According to PBEsol on rescaled r²SCAN geometries, a free-standing 3.14 nm thick (001) film of IrSi (space group Pnma) (40 atomic layers, both faces Si-terminated and cut 0.89 Å above the next Ir layer, 300 K, current along [100]) (remark: not checked against measurements) has a ballistic conductance per unit width at E − EF = -0.2 eV of 8.48 G₀/nm, a ballistic conductance per unit width at E − EF = -0.1 eV of 6.68 G₀/nm, a ballistic conductance per unit width at E − EF = +0.1 eV of 5.56 G₀/nm and a ballistic conductance per unit width at E − EF = +0.2 eV of 5.60 G₀/nm.

At the rev-vdW-DF2 level, an ordered monolayer of the phosphonic acid C10H6F17O3P (R-PO(OH)2 → RPO3* + H2, R = 1H,1H,2H,2H-perfluorodecyl) on clean Al(111) (3.63 molecules per nm², 1 per cell) (remark: not checked against measurements; a thicker slab binds a little more weakly) shows an energy of reaction per attached molecule starting from the unfunctionalised substrate and the gas (negative if downhill) of -3.87 eV and an areal reaction energy ΔE/A (uncoated surface and gas as reference, ΔE < 0 favorable) of -14.0 eV/nm².

At the PBEsol on r²SCAN+rVV10 geometries level, anatase TiO2 co-doped with 1 Lu and 1 Ta on Ti sites per 16 formula units (lowest arrangement found, stress-free, space group Pm, the ideal anatase cell's axes a ≤ b) (remark: not checked against measurements) shows an average Born effective charge of Ta along the a axis of 7.15 e, a bb component of the Born effective charge tensor averaged over Ta sites of 5.89 e, a Born effective charge along c averaged over all Ta ions of 6.85 e, an average Born effective charge of O along the a axis of -3.17 e, a bb component of the Born effective charge tensor averaged over O sites of -3.16 e and a Born effective charge along c averaged over all O ions of -2.77 e.

At the r2SCAN meta-GGA level, an O atom (bonded to 1 In and 2 Ga; 3.74 Å from the defect) at interstitial H (charge +1; as a hydroxyl; nearest metals In at 2.5 Å, In at 2.6 Å, In at 2.8 Å, In at 2.9 Å and Ga at 3.1 Å) in amorphous InGaZnO_x (In/Ga/Zn molar ratio 2/3/1) (remark: not checked against measurements; a learned potential made the glass; without the cell's charged background, about 0.2 eV higher per unit of positive charge; with the core hole its sign may differ) shows an O 1s binding energy shift without final-state effects, relative to the O average in the defect-free film of -0.18 eV and a ΔEB(O 1s, initial state) with respect to the same site in the defect-free cell of 0.17 eV.

According to r²SCAN on HSE06 geometries, Mg on Zr's site next to Ti on Zr's site in monoclinic ZrO2 (space group P21/c) (charge -1, spin 1/2, about C1 symmetry, nucleus: O with 2 Zr at 2.01 to 2.04 Å and 1 Mg at 2.10 Å, 2.71 Å from the atom with the most spin) (remark: this charge is never the stable one) has an e²qQ/h for ¹⁷O of 1.30 MHz and a net unpaired spin inside the atomic Voronoi polyhedron of 0.062 electrons.

At the harmonic transition-state theory on optB88-vdW//rev-vdW-DF2 level, MoO2Br2(a) → MoOBr2(a) + O(a) on Si-terminated Mo3Si(110) predosed to a coverage of 17.7 Mo atoms/nm² (1.35 nm² cell) (remark: the same calculation in rev-vdW-DF2 missed its lab check on clean surfaces' barriers; the barrier may be too high, as the path starts above the reactants' lowest state; may be too fast, as any rise to the separated fragments isn't counted) shows a log10 of the reactive uptake coefficient per gas-surface collision at T = 300 °C of 0.0.

At the PBEsol on HSE06 geometries level, the Sr_{Hf}–Sr_{Hf} complex in orthorhombic HfO2 (hafnia) (space group Pca2_1) (charge -1, spin 1/2, about C1 symmetry, nucleus: Hf with 7 O at 2.01 to 2.29 Å, 2.09 Å from the atom with the most spin) (remark: the electron may be partly the host's own) shows a net unpaired spin inside the atomic Voronoi polyhedron of -0.007 electrons.

At the harmonic transition-state theory on optB88-vdW//rev-vdW-DF2 level, the reaction Cu(Me-amd)* → Cu* + Me-amd* on Al-terminated θ-CuAl2(001) precovered with 16.4 H per nm² (1.46 nm² cell, Me-amd: N,N'-dimethylacetamidinate) (remark: the same calculation in rev-vdW-DF2 missed its lab check on clean surfaces' barriers; the saddle has no imaginary mode on a rigid slab; the surface itself rearranges; the layer rearranges into a higher form than its reference, and a lower one may exist; the search may have missed a lower arrangement of the layer; may include a further rebuilding of the surface; may be too fast, as any rise to the separated fragments isn't counted) shows a log10 of the reactive sticking coefficient at 300 °C, neglecting site blocking by the layer of 0.0.

According to LC-ωPBE-D3(BJ)/SMD//B3LYP-D4, the aqueous cleavage of the Si-Si bond of SiH(OH)2-SiH3 (a cluster model of silicon) by acid hydrolysis with H3O⁺ (3 further explicit waters, etchant at 1 mol/L, direct path with no adduct) (remark: this method missed its lab check; probably too high, as the hydronium must stay beside the bond) has a ΔGRC relative to isolated reactants (T = 25 °C) of 32.1 kJ/mol, a Gibbs energy at 25 °C of the activated complex (forming Si···O, breaking Si···Si, transfer of 3 H) minus that of the isolated reactants of 157.9 kJ/mol and a G(product complex) − G(separated reactants) at 25 °C of -60.2 kJ/mol.

According to TASK, a vacancy on the Si site near the interface of the HfO2/SiO2 layers on Si(001) (3.0 Å into the Si from interface 1, the upper (001) face of Si against SiO2, at a site bonded to 4 Si) (remark: one site in one model; a nearby site is lower; a lower state of another sort isn't counted; the same calculation in HSE06 missed its lab check) has an energy of the 0/-1 charge transition level above the valence-band maximum of silicon of 0.55 eV.

According to transition-state theory on RPBE//r²SCAN+rVV10, the reaction NMe2* → MeN=CH2* + H* (ligand's decomposition on a metal; following HNMe2 → NMe2* + H) on bare Pt(111) (1.07 nm² cell) (remark: its electronic state is in doubt) has a log10 k (k in s⁻¹) at 100 °C of 9.5, a log10 k (k in s⁻¹) at 200 °C of 10.0, a log10 k (k in s⁻¹) at 300 °C of 10.3 and a log10 k (k in s⁻¹) at 400 °C of 10.6.

According to r2SCAN meta-GGA, an O atom (bonded to 1 In and 3 Zn; 3.44 Å from the defect) at an O vacancy (charge +2; the missing O was bonded to 2 In and 2 Zn; nearest metals Zn at 2.3 Å, Zn at 2.3 Å, In at 2.7 Å, In at 3.0 Å and Zn at 3.0 Å) in amorphous In-Zn oxide (In:Zn = 1:2) (remark: not checked against measurements; a learned potential made the glass; without the cell's charged background, about 0.2 eV higher per unit of positive charge; with the core hole its sign may differ) has an O 1s binding energy shift without final-state effects, relative to the O average in the defect-free film of 0.16 eV and a ΔEB(O 1s, initial state) with respect to the same site in the defect-free cell of 0.14 eV.

According to r2SCAN meta-GGA, a Ga atom (with a share of the trapped electrons; neighbours O at 1.88, 1.88 and 1.96 Å; nearest metal Zn at 2.37 Å; 1.71 Å from the defect) at an O vacancy (charge 0; the missing O was bonded to 1 Ga and 3 Zn; nearest metals Zn at 1.4 Å, Ga at 1.7 Å, Zn at 2.5 Å, Zn at 2.7 Å and Zn at 2.8 Å) in amorphous Ga-Zn oxide (Ga:Zn = 1:2) (remark: a learned potential made the glass) has a sphere-projected s population difference for the same atom (defective minus defect-free) of 0.10.

According to r2SCAN meta-GGA, Y at the bcc Mo Σ5 (210)[001] symmetric tilt GB (one solute atom per 0.89 nm²) (remark: only its sign was checked against measurements) has a Rice-Wang change in cleavage work per impurity atom (negative when embrittling), impurity at its minimum-energy site on either cleaved surface of -2.07 eV and a segregation-induced change in ideal work of fracture per unit area, solute at its most stable site on either fracture surface of -0.37 J/m2.

At the r2SCAN meta-GGA level, cubic Cu (copper) (space group Fm-3m) (in shear on (111) along [1-10], other stresses relaxed) shows a change in volume when sheared to 1.4% strain of 0.0 %, a change in volume when sheared to 3.5% strain of 0.0 %, a change in volume when sheared to 7% strain of 0.1 %, a change in volume when sheared to 10.5% strain of 0.2 %, a change in volume when sheared to 12.2% strain of 0.3 % and a change in volume when sheared to 14% strain of 0.4 %.

At the RPBE on r²SCAN geometries level, Rh diffusion by exchange with a vacancy in hexagonal TiB2 (titanium diboride) (space group P6/mmm) (on Ti's site, paired with a vacancy of Ti) (remark: not checked against measurements; may not be converged with the cell's size) shows an Eb(solute–vacancy), with Eb > 0 for attraction of 0.61 eV.

At the r²SCAN+rVV10 level, the short-circuited NbN(111)/wz-Al0.86B0.14N(0001)/NbN(111) heterostructure with each electrode terminated by its Nb plane (8 cation planes thick, ordered alloy with zigzag chains of the rarer cation, rock-salt NbN strained to fit the film, single domain, planes counted from the interface that the polarization points away from) (remark: not checked against measurements; an electrode reconstructed; an interface reacted) shows an average atoms-in-molecules (AIM) charge per cation in cation layer 1 of 2.35 e, an average atoms-in-molecules (AIM) charge per cation in cation layer 2 of 2.36 e, an average atoms-in-molecules (AIM) charge per cation in cation layer 3 of 2.36 e, an average atoms-in-molecules (AIM) charge per cation in cation layer 4 of 2.36 e, an average atoms-in-molecules (AIM) charge per cation in cation layer 5 of 2.36 e and an average atoms-in-molecules (AIM) charge per cation in cation layer 6 of 2.36 e.

According to harmonic transition-state theory on RPBE//rev-vdW-DF2, the reaction Zr(N(CH3)2)3(Cp)* → Zr(N(CH3)2)2(Cp)* + N(CH3)2* on Si-terminated ZrSi2(021) (axes c < a < b) (remark: the reactant is unbound in this method, so this means little) has a log10 of the forward rate constant in s⁻¹ at 200 °C of 6.8, a log10 of the forward rate constant in s⁻¹ at 300 °C of 7.8 and a log10 of the forward rate constant in s⁻¹ at 400 °C of 8.4.

According to optB88-vdW on rev-vdW-DF2 geometries, an ordered monolayer of the sulfonic acid C18H38O3S (R-SO3H → RSO3* + H*, R = octadecyl, H* on a surface anion) on pristine MgO(100) (3.25 molecules per nm², 2 per cell) (remark: not checked against measurements) has an energy of reaction per attached molecule starting from the unfunctionalised substrate and the gas (negative if downhill) of -4.20 eV.

According to PW6B95-D3(BJ)//ωB97X-D3(BJ), the gas-phase insertion AlH(CH3)2 + SiHCl → Al(SiH2Cl)(CH3)2 has an enthalpy of reaction at 298 K of -190.4 kJ/mol.

At the r²SCAN with HSE06 band edges level, an Ar_{i} center in ordered inverse spinel zinc orthostannate (space group P4_122) (in the growth that favours it most, with chemical potentials relative to the elements of 0 eV for Ar) (remark: a lower state may be missing; the guest may have taken a host atom's site; not checked against measurements) shows an E_form at the VBM (q = +2) of 2.65 eV.

According to G0W0@ωB97X-D3(BJ)//ωB97X-D3(BJ), gaseous CuCl(C2H4) (name: chloro(ethylene)copper) (remark: not checked against measurements) has a BE of occupied level 1 (levels counted from the highest, degeneracies grouped) of 9.6 eV, a BE of occupied level 2 (levels counted from the highest, degeneracies grouped) of 9.7 eV, a BE of occupied level 3 (levels counted from the highest, degeneracies grouped) of 9.9 eV, a BE of occupied level 4 (levels counted from the highest, degeneracies grouped) of 10.8 eV, a BE of occupied level 5 (levels counted from the highest, degeneracies grouped) of 10.8 eV and a BE of occupied level 6 (levels counted from the highest, degeneracies grouped) of 11.2 eV.

At the DFT (PBEsol) level, a single Ag adatom at an A step (with a square microfacet) of Ru(0001) shows a distance to the closest Ru atom at the foot of the step of 2.73 angstrom, a net Bader charge at the bottom of the step of -0.04 e and a magnitude of the Hirshfeld spin moment at the step's foot of 0.00 μB.

According to rev-vdW-DF2//r²SCAN+rVV10, the reaction Sc(acnac)2* + F* + Hacnac(g) → Sc(acnac)3* + HF(g) (acnac = 4-iminopent-2-en-2-olate) at a top Sc atom (originally bonded to 5 F) on 5-fold site on the ScF3(100) surface (1.62 nm² cell) (remark: not checked against measurements; a state may be metastable; crowded by its periodic images; includes a rearrangement of the surface) has a ΔE of ligand uptake of 0.77 eV.